[DFT-HSE06] WVSe2Te2 in No. 187: largest atomic spin magnetic moment = 1.413 Bohr magnetons
[revTPSS] TaNbO5 in No. 31, (100) facet, 9.6 Å film: calculated energy band gap = 2.19 eV
[DFT-PBEsol] ZrNb3C4 in R-3m, neutral B interstitial, 32-atom cell: electronic DOS in a window of about ±0.4 eV centered on the Fermi energy = 0.317 states/eV per atom
[HSE06@PBE] InGa4P5 in No. 8, (010) facet, 3.9 Å film: calculated energy band gap = 2.57 eV
[DFT-PBE] delta3-molybdenum mononitride, neutral O interstitial, 32-atom cell, N-rich: ΔEf = 4.25 eV
[revPBE+D3(BJ)] InBPAs in No. 156, Sn at the As position, 1 in 9: electronic DOS in a window of about ±0.4 eV centered on the Fermi energy = 0.101 states/eV per atom
[DFT (LDA)] Co in Fm-3m, (001) surface, 5.2 Å film: total magnetic moment per atom = 1.72 Bohr magnetons per atom
[r2SCAN+D4] β-indium monoselenide, Sb at the Se position, 1 in 16 (remark: doubtful: the moment doesn't fit the electron count, so bands are partly filled on this k-mesh): net spin magnetisation per cell = 0.778 Bohr magnetons, largest atomic spin magnetic moment = 0.110 Bohr magnetons
[PBE+D2] MgZnSe2 in No. 160: calculated smallest valence-to-conduction band gap at the same k-point = 1.679 eV
[DFT-PBE] Li6VBr8 in Fm-3m: largest atomic spin magnetic moment = 2.555 Bohr magnetons
[SCAN] TlNaF2 in No. 166, Pb at the Na position, 1 in 7: calculated largest Eg near the Fermi energy = 2.415 eV, calculated HOMO-LUMO energy gap ΔEHL = 0.000 eV
[DFT-PBEsol] LiAg2Ga in No. 225, (110) facet, 8.8 Å film: work function Φ = 4.15 eV